Calculated properties

Formula, Method, Remark, Result
amorphous HfO2-Y2O3-La2O3 (molar ratio 62.1:21.4:16.6), DFT-r2SCAN, a learned potential made the glass, static k value 21.4
amorphous SiO2-SrO-Al2O3 (molar ratio 69.5:25.3:5.3), r2SCAN with HSE06's shift, a learned potential made the glass, theoretical E_Tauc 6.66 eV; index of refraction (n) for 633 nm light 1.571
amorphous SiO2-SrO-B2O3 (molar ratio 55.7:30.7:13.6), r2SCAN with HSE06's shift, a learned potential made the glass, theoretical E_Tauc 6.47 eV; index of refraction (n) for 633 nm light 1.569
amorphous Ta2O5-Al2O3-TiO2 (molar ratio 30.2:28.6:41.3), DFT-r2SCAN, a learned potential made the glass, static k value 14.3
amorphous In53Zn36Mg11 oxide, r2SCAN+rVV10, a learned potential made the glass, mass density 6.245 g/cm^3; modulus of elasticity 111 GPa; ⟨CN_cation⟩ 5.00; mean nearest-neighbour bond distance 2.095 angstrom; ΔEf -1.80 eV per atom
amorphous Ni62Pd31Si7, DFT-r2SCAN, a learned potential made the glass, mass density 9.735 g/cm^3; mean coordination 12.2; mean nearest-neighbour bond distance 2.566 angstrom
amorphous Hf66Al24Sc10 oxide, r2SCAN with HSE06's shift, a learned potential made the glass, theoretical E_Tauc 5.61 eV; index of refraction (n) for 633 nm light 2.012
amorphous La2O3-TiO2-HfO2-ZrO2 (molar ratio 47.1:35.3:8.8:8.8), r2SCAN+rVV10, a learned potential made the glass, mass density 5.937 g/cm^3; modulus of elasticity 92.2 GPa; ⟨CN_cation⟩ 6.42; mean nearest-neighbour bond distance 2.339 angstrom; ΔEf -3.67 eV per atom
amorphous TiO2-GeO2-HfO2 (molar ratio 73:21:6), r2SCAN with HSE06's shift, a learned potential made the glass, theoretical E_Tauc 4.16 eV; index of refraction (n) for 633 nm light 2.235
amorphous Sn58In42 oxide, r2SCAN+rVV10, a learned potential made the glass, mass density 6.627 g/cm^3; modulus of elasticity 117 GPa; ⟨CN_cation⟩ 5.76; mean nearest-neighbour bond distance 2.103 angstrom; ΔEf -1.76 eV per atom
amorphous B2O3-Li2O-SiO2 (molar ratio 52.2:21.7:26.1), DFT-r2SCAN, a learned potential made the glass, static k value 4.85
amorphous Ti51Ba49 oxide, r2SCAN+rVV10, a learned potential made the glass, mass density 4.674 g/cm^3; modulus of elasticity 58.8 GPa; ⟨CN_cation⟩ 6.21; mean nearest-neighbour bond distance 2.421 angstrom; ΔEf -3.35 eV per atom
amorphous In44Sn26Zn16Al14 oxide, r2SCAN+rVV10, a learned potential made the glass, mass density 6.162 g/cm^3; modulus of elasticity 120 GPa; ⟨CN_cation⟩ 5.32; mean nearest-neighbour bond distance 2.067 angstrom; ΔEf -1.95 eV per atom
amorphous Te58Se22As10Sb10, r2SCAN with HSE06's shift, a learned potential made the glass, index of refraction (n) for 1550 nm light 4.462
"amorphous In2O3-SnO2 (37.9 mol% In2O3, balance SnO2)", r2SCAN+rVV10, a learned potential made the glass, mass density 6.709 g/cm^3; modulus of elasticity 117 GPa; ⟨CN_cation⟩ 5.79; mean nearest-neighbour bond distance 2.120 angstrom; ΔEf -1.78 eV per atom
amorphous Zr0.67Hf0.24La0.09O1.35N0.4, DFT-r2SCAN, a learned potential made the glass, static k value 26.0
amorphous SiO2-SrO (molar ratio 74:26), r2SCAN with HSE06's shift, a learned potential made the glass, theoretical E_Tauc 6.48 eV; index of refraction (n) for 633 nm light 1.561
amorphous SiO2-P2O5 (molar ratio 88.9:11.1), DFT-r2SCAN, a learned potential made the glass, static k value 3.96
amorphous La0.39Si0.39Ta0.22O1.32N0.4, DFT-r2SCAN, a learned potential made the glass, formation energy E_f -2.788 eV per atom
amorphous Al23Ge17Te60 oxide, r2SCAN with HSE06's shift, a learned potential made the glass, theoretical E_Tauc 3.86 eV; index of refraction (n) for 633 nm light 1.980
amorphous ZrO2-Al2O3-MgO (molar ratio 83.9:7.5:8.6), DFT-r2SCAN, a learned potential made the glass, static k value 20.9
amorphous Se68Sb13Ga11Ge8, DFT-HSE06, a learned potential made the glass, theoretical bandgap without tail states 1.98 eV
amorphous La0.51Al0.49O1.25N0.17, r2SCAN+rVV10, a learned potential made the glass, mass density 5.027 g/cm^3; modulus of elasticity 92.8 GPa; ⟨CN_cation⟩ 5.41; mean nearest-neighbour bond distance 2.238 angstrom; ΔEf -3.23 eV per atom
amorphous Al0.42Si0.38Hf0.2O0.99N0.53, r2SCAN with HSE06's shift, a learned potential made the glass, theoretical E_Tauc 4.74 eV; index of refraction (n) for 633 nm light 1.885